Calculated properties

Task: estimate the ωB97M-V/C-PCM//B3LYP-D4 result for the Ge(SiH3)F2-H + H2O2 reaction (aqueous Ge-H oxidation, cluster model of SiGe) (3 extra explicit H2O, [etchant] = 1 M, multistep oxidation pathway) (remark: this method missed its lab check; probably too high, as this functional overestimates saddles with a long O-O bond).
Answer: Gibbs free energy of TS2 (H–O bond formation, Ge–H and O–O bond cleavage) relative to the separated reactants at 25 °C 131.9 kJ mol⁻¹

Q: What does r2SCAN+rVV10 give for Zn-Si co-doped wurtzite Al0.75Sc0.25N with 4.17% Zn and 4.17% Si on the cation sites (relaxed lattice parameters and positions (zero stress), one Al32Sc12Si2Zn2N48 SQS, no configurational averaging)?
A: The effective coordination of Al atoms is 4.0, the mean bond length of aluminum atoms is 1.898 Å, the effective coordination of Si atoms is 4.0, the mean bond length of silicon atoms is 1.779 Å, the effective coordination of Sc atoms is 4.0 and the mean bond length of scandium atoms is 2.073 Å.

Task: estimate the r2SCAN + Landauer transport result for Mn replacing Ti at the (011) twin boundary of C54-type TiSi2 (0.88 solute atoms nm⁻², cell setting with a shortest and c longest) (remark: this method missed its lab check on pure metals' clean boundaries; the solute hardly binds there; the solute's site lies off the boundary plane; what a magnetic solute adds depends strongly on the functional; the functionals differ on the solute's moment; may not be converged).
Answer: excess specific resistance relative to the clean boundary 0.287 fΩ m², areal resistance 1.11 fΩ m², ⟨R⟩, average electron reflection probability 40.5 % and ballistic Landauer conductance per unit area 0.3640 ×10¹⁵ S/m²

Q: What does DD-PBE0 on HSE06 geometries give for S_Si–B_Si in diamond cubic Si (Fd-3m) (charge 0, spin 1/2, about C3v symmetry, nucleus: Si with 1 S at 2.33 Å and 3 Si at 2.34 to 2.37 Å, 4.37 Å from the atom with the most spin, mean of 3 alike) (remark: probably depends on the cell's size; the isotropic part lacks core polarization)?
A: The ²⁹Si a_iso is -4.77 MHz and the ²⁹Si anisotropic HFCC A_aniso (A∥ = A_iso + 2A_aniso) is -4.48 MHz.

Task: estimate the TASK on r2SCAN geometries result for bulk Ge (Fd-3m) containing Si_Ge defects at a site fraction of 0.463% (2.0×10²⁰ cm⁻³) (neutral dopants arranged periodically, fixed undoped r2SCAN cell, without spin-orbit interaction, Ec evaluated at L) (remark: not checked against measurements).
Answer: doped-to-undoped conduction band velocity ratio at the filling level for one electron per dopant, corrected for supercell band folding 1, unfolded CB spectral weight at EF assuming 1 e⁻ per dopant 100 %, fraction of conduction-band weight on silicon at the level one electron per dopant would fill to 0.4 % and projection of the pristine host conduction band onto the atom the dopant replaces, at the Fermi energy assuming one electron per dopant 0.5 %

Q: What does LAK on r2SCAN geometries give for 4H-SiC:Al (P63mc, [Al] = 1.3×10²¹ cm⁻³, 2.78% of C sites) (dopants: neutral and periodic, site: quasi-cubic, neighbors: 4 Si, lattice: undoped r2SCAN, site symmetry: 3m, SOC: off) (remark: not checked against measurements; another form is close in energy, and other methods may prefer it)?
A: The Al character at the bottom of the conduction band is 1.6 % and the minority-spin CBM minus majority-spin CBM is 0.032 eV.

Task: estimate the r2SCAN ΔSCF on r2SCAN+rVV10 geometries result for a surface W atom (bonded to 10 W, and to F of the adsorbate; 0.1 Å above the adsorbate-free surface's top heavy atom; one of 4 alike) beside reacted SiF4 (split into F3Si (on W) and F (on W)) on W(110) (clean surface) (coverage 0.88 × 10¹⁴ cm⁻²) (remark: its lab check passed, but had no case like this; other products may be lower).
Answer: Fermi-referenced W 4f7/2 XPS binding energy calibrated to a single measured peak 31.36 eV, W 4f7/2 CLS relative to the substrate component -0.03 eV, initial-state term of ΔEB(W 4f7/2) relative to the substrate line 0.13 eV and final-state term of ΔEB(W 4f7/2) relative to the substrate peak -0.16 eV

Task: estimate the r2SCAN meta-GGA result for a silicon dangling bond with two O back-bonds and one Si back-bond near the SiO2/Si(111) interface (d_int = 1.4 Å (in a-SiO2, from interface #1)) (remark: one site in one model; shallow levels aren't counted).
Answer: energetically favored charge state with EF at the VBM of silicon 1 e and stable charge state with the Fermi level at the conduction band minimum of Si 0.00 e

Q: What does rev-vdW-DF2 give for Al(CH3CH(CH2)CH3)Cl2* → Al(CH3CH(CH2)CH3)Cl* + Cl* on the Al/Ni-terminated NiAl(110) surface (remark: this method puts whole depositions too far uphill)?
A: The energy change of the surface reaction, each species adsorbed on its own is 0.36 eV.

Task: estimate the optB88-vdW//rev-vdW-DF2 result for SiF3N(CH3)2(a) → SiF2N(CH3)2(a) + F(a) on the Si-terminated (111) face of NiSi2 (remark: the same calculation in rev-vdW-DF2 missed its lab check; DFT didn't follow the whole path).
Answer: intrinsic activation energy of the surface step, from the adsorbed reactant 0.60 eV and transition-state level on the energy profile, with the gas-phase reactant as zero -0.01 eV

Task: estimate the r2SCAN + T-matrix and Boltzmann transport result for B on C's site in 4H-SiC (P63mc) (4H polytype, quasi-cubic (k) C site, neutral, 1 unpaired electron, 1e20 defects/cm³) (remark: this method missed its lab check; leaves out scattering by the defect's spin or reorientation; rough, as its electronic state depends on the k-points; the force constants are rough).
Answer: avg. phonon-defect relaxation rate 1/τ_def (f = 2 THz) 0.57 ns⁻¹, avg. phonon-defect relaxation rate 1/τ_def (f = 3 THz) 3.1 ns⁻¹, avg. phonon-defect relaxation rate 1/τ_def (f = 4 THz) 11 ns⁻¹, avg. phonon-defect relaxation rate 1/τ_def (f = 6 THz) 81 ns⁻¹, avg. phonon-defect relaxation rate 1/τ_def (f = 8 THz) 100 ns⁻¹ and avg. phonon-defect relaxation rate 1/τ_def (f = 12 THz) 71 ns⁻¹

Q: What does HSE06 (relaxed in HSE06) give for nitrogen incorporated in place of oxygen in an amorphous In-Ga-O network (In-to-Ga ratio of 1 to 5) (O site originally coordinated by two Ga at 1.87 and 1.89 Å and one In at 2.13 Å) (remark: a learned potential made the glass; not checked against measurements, and a related check on crystals missed; one site in one model)?
A: The correlation energy U including structural relaxation is -0.26 eV.

Task: estimate the RPBE result for a near-interface N dangling bond back-bonded to two Si for Si4O5N2 on Si(001) (3.7 Å into the amorphous Si4O5N2 from interface 2, total charge 0, reaction: N-H → bare N + H on a nearby anion) (remark: one path at one site in one model; not checked against measurements).
Answer: energy barrier from the initial state to the transition state 2.74 eV, barrier height for the reverse reaction 0.27 eV and energy of reaction (final minus initial state) 2.47 eV

Task: estimate the HISS result for oxygen vacancy in amorphous indium–gallium–zinc oxide (In:Ga:Zn atomic ratio 10:1:1) (simulation cell of 177 atoms, sample ID 2) (remark: a learned potential made the glass; not checked against measurements; the highest saddle's energy is only estimated).
Answer: macroscopic migration barrier, highest saddle on the easiest long-range path minus deepest-site energy, q = +2 1.41 eV

Q: What does r2SCAN ΔSCF on r2SCAN+rVV10 geometries give for a surface Ru atom (bonded to 9 Ru, and to C and Ru of the adsorbate; 0.1 Å above the adsorbate-free surface's top heavy atom; one of 2 alike) beside intact adsorbed RuCp2 on Ru(0001) (clean surface) (coverage 0.99 × 10¹⁴ cm⁻²) (remark: its lab check passed, but had no case like this; partly dissociated, with a bond stretched by over 18%; at best metastable, as a reacted form is lower)?
A: The Fermi-referenced Ru 3d5/2 XPS binding energy calibrated to a single measured peak is 279.77 eV, the Ru 3d5/2 CLS relative to the substrate component is -0.23 eV, the initial-state term of ΔEB(Ru 3d5/2) relative to the substrate line is -0.23 eV and the final-state term of ΔEB(Ru 3d5/2) relative to the substrate peak is 0.00 eV.

Q: What does LAK on r2SCAN geometries give for an O atom (bonded to 1 In, 1 Ga and 1 Zn; 3.69 Å from the defect) at an O vacancy (charge 0; the missing O was bonded to 3 In; nearest metals In at 1.3 Å, In at 1.9 Å, In at 2.6 Å, In at 3.6 Å and Zn at 3.8 Å) in a-InGaZnO (In:Ga:Zn = 3:1:2) (remark: such values missed their lab check; a learned potential made the glass)?
A: The oxygen-17 quadrupolar coupling C_Q is -4.17 MHz.